DFT results

HSE06 predicts that T′-La2PdO4 [I4/mmm] has a calculated direct gap E_g^dir of 1.45 eV, a ρ of 7.22 g/cc and a formation energy ΔE_cp relative to the most competing phases of 41 meV/atom. In experiments on it, the density is 7.177 g/cm³ (powder, X-ray).

r²SCAN+U+rVV10 gives TiWO2(PO4)2 [P4/n] a formation energy per atom of -2.57 eV per atom.

r²SCAN+rVV10 gives the (101) surface of NaAlTe2 [I-42d] (atoms: as cut, against: water) (remark: from the mean of two faces 2.0 eV apart) an ionization potential (semilocal DFT) of 4.65 eV and an electron affinity (semilocal DFT) of 1.82 eV.

r2SCAN predicts that FeNi5Ga2 [P4/mmm] has a bulk modulus of 194 GPa.

r²SCAN+U+rVV10 predicts that AgCuO2 [C2/m] has a magnetic moment per atom of 0.00 μB per atom.

r2SCAN gives Ba7Hf4O13 [I4/mmm] a magnetic moment per atom of 0.00 μB per atom.

HSE06 predicts that alpha-gallium phosphate [P3121] has a smallest vertical energy difference, up to 5 eV, between the electron band and the next band near the conduction band edge in HSE06 of 1.18 eV.

HSE06 gives AlTaO4 [P2/c] a calculated E_g of 5.29 eV.

r2SCAN predicts that WMoGa2B2 [Pmmn] has an average volume per atom of 11.6 Å^3/atom.

r²SCAN+rVV10 predicts that Ruddlesden-Popper Ba3Zr2S7 [P42/mnm] has a ρ of 4.26 g/cc, a formation energy ΔE_cp relative to the most competing phases of -1 meV/atom and an energy of cohesion of 5.56 eV per atom.

r2SCAN predicts that antiperovskite La3InN [Pm-3m] has a shear modulus of 45 GPa and a modulus of elasticity in tension of 112 GPa.

HSE06 gives ScAlWO6 [P-31c] a calculated E_g of 4.38 eV.